Calculated properties

1. NiFeMn2 in Pmm2, at 4 GPa: HSE volume 9.9 Å³/atom